Computed values

| compound | symmetry | functional | remark | formation energy [eV per atom] |
|---|---|---|---|---|
| Ag4Al3 | #160 | SCAN+rVV10 | doubtful: it includes the strain energy of another functional's geometry | -0.07 |
| W6PtAl | #200 | r²SCAN | - | -0.05 |
| TlIn3Cu2Cl4Br4 | #38 | OFR2 | doubtful: it includes the strain energy of another functional's geometry | -0.78 |
| CoI3 | R-3 | TM | doubtful: it includes the strain energy of another functional's geometry | -0.44 |